formula  space group  system  functional  calculated smallest direct gap [eV]
tetragonal SnSiGe$_2$  I$\bar{4}$2d, #122  (1 1 0) face, 4.2 Å film, hydrogen-capped  HSE06@PBE  2.650